DFT results

| Crystal | Case | Functional | Remark | Result |
|---|---|---|---|---|
| CH<sub>3</sub>OH(ads) → CH<sub>2</sub>OH(ads) + H(ads) on Rh(111) at a CH<sub>2</sub>CHCH<sub>2</sub> precoverage of 3.0 nm⁻² | A = 1.01 nm² | rev-vdW-DF2 | this method missed its lab check on clean surfaces' barriers; any barrier to entering the layer is left out | transition-state energy relative to the gas-phase reactant 0.22 eV |
| gaseous RuH(cyclo[NSiH2NHSiH2])(C2H5)Cp(CO) | - | ωB97X-D3(BJ) | a species has a lower, rearranged form | dipole moment 3.69 D |